r²SCAN predicts that Cr<sub>2</sub>PdSe<sub>4</sub> (Fd-3m, no. 227) has a plasma frequency of 2.66 eV, a rms Fermi velocity of 3.53 ×10⁵ m/s, a resistivity times mean free path of 27.2 ×10⁻¹⁶ Ω m² and a spin polarisation of current of -26 %.

HSE predicts that Au<sub>12</sub>GaIn<sub>3</sub> (P4/mmm, no. 123) has a theoretical band gap of 0.00 eV.

r²SCAN+rVV10 gives Cl<sub>2</sub>F<sub>2</sub>Os (Cmmm, no. 65) an electrons per atom (filled shells, Os 5d) of 5.8, a band centre from the valence band top (filled shells, Os 5d) of -3.12 eV, an electrons per atom (filled shells, Cl 3p) of 5.2, a band centre from the valence band top (filled shells, Cl 3p) of -3.76 eV, an electrons per atom (filled shells, F 2p) of 5.5 and a band centre from the valence band top (filled shells, F 2p) of -4.34 eV.

r²SCAN gives Ga<sub>2</sub>LiNbO<sub>6</sub> (C2/c, no. 15) a field gradient Vzz (Li) of 0.048 ×10²¹ V/m², a field gradient's asymmetry (Li) of 0.39, a quadrupole coupling size (Li) of 0.046 MHz, a highest NQR line (Li) of 0.024 MHz, a field gradient Vzz (Ga) of -3.06 ×10²¹ V/m² and a field gradient's asymmetry (Ga) of 0.16.

HSE predicts that F<sub>6</sub>NaRb<sub>2</sub>V (R-3m, no. 166) has a theoretical band gap of 3.62 eV.

r²SCAN+U+rVV10 gives Br<sub>5</sub>CuMn (C2/c, no. 15) a resistivity times mean free path along worst axis of 243 ×10⁻¹⁶ Ω m² and a spin polarisation of current of 100 %.

r²SCAN gives AlCa<sub>2</sub>P<sub>2</sub>Rh<sub>5</sub> (P4/mbm, no. 127) a mean Bader charge (Ca) of 1.34 e, a mean Bader charge (Rh) of -0.69 e, a mean Bader charge (Al) of 1.29 e and a mean Bader charge (P) of -0.26 e.

r²SCAN+rVV10 shifted to the HSE06 gap predicts that C<sub>20</sub>H<sub>20</sub>MnN<sub>6</sub>O<sub>10</sub> (P-1, no. 2) has a refractive index at 589 nm (at 25° from c) of 1.13, a refractive index at 589 nm (at 30° from b) of 1.55 and a refractive index at 589 nm (at 38° from a) of 1.76.

r²SCAN+rVV10 predicts that Ag<sub>4</sub>Br<sub>9</sub>Rb<sub>3</sub> (R-3m, no. 166) has a reflectance (450 nm) of 6 %, a reflectance (550 nm) of 3 %, a reflectance (633 nm) of 2 % and a reflectance (650 nm) of 2 %.

r²SCAN predicts that AgAu<sub>2</sub>Ba<sub>2</sub> (C2/m, no. 12) has an elastic constant (C44) of 15.1 GPa, an elastic constant (C55) of 15.8 GPa, an elastic constant (C66) of 15.5 GPa, an elastic constant (C15) of -5.7 GPa, an elastic constant (C25) of -6.1 GPa and an elastic constant (C35) of -7.5 GPa.

r²SCAN shifted to the HSE06 gap gives N<sub>3</sub>RaW (C2/m, no. 12) a refractive index at 589 nm (at 27° from c) of 2.71, a refractive index at 589 nm (along b) of 3.04 and a refractive index at 589 nm (at 12° from a) of 4.07.

HSE predicts that Br<sub>6</sub>InNa<sub>2</sub>Sc (R3, no. 146) has a theoretical least direct gap of 3.35 eV and a theoretical band gap with spin-orbit coupling of 3.22 eV.

r²SCAN+rVV10 predicts that KLaS<sub>4</sub>Si (P2<sub>1</sub>/m, no. 11) has a bulk modulus of 28 GPa.

r²SCAN predicts that Ag<sub>5</sub>AlMg<sub>6</sub> (Immm, no. 71) has a resistivity times mean free path along worst axis of 13.5 ×10⁻¹⁶ Ω m².

r²SCAN predicts that PtRh<sub>6</sub>W (C2/m, no. 12) has an elastic constant (C11) of 475 GPa, an elastic constant (C12) of 224 GPa, an elastic constant (C13) of 161 GPa, an elastic constant (C22) of 428 GPa, an elastic constant (C23) of 220 GPa and an elastic constant (C33) of 472 GPa.

r²SCAN+rVV10 predicts that C<sub>10</sub>H<sub>12</sub>ClNO<sub>2</sub> (P-1, no. 2) has an energy above hull of 218 meV/atom, a cohesive energy of 4.74 eV/atom and a density of 1.46 g/cm³.